## wurtzite aluminium nitride, vacancy–silicon complex (V_Al–Si_Al), charge 0, spin 1, about C1 symmetry, nucleus: N with 3 Al at 1.86 to 1.89 Å, 3.51 Å from the atom with the most spin
DD-PBE0 on HSE06 geometries results
a_iso(¹⁴N): 14.7 MHz
¹⁴N anisotropic hyperfine constant b (A∥ = a + 2b): 18.2 MHz
¹⁴N nuclear quadrupole coupling constant: 5.32 MHz
Voronoi spin population of the atom: 0.800 electrons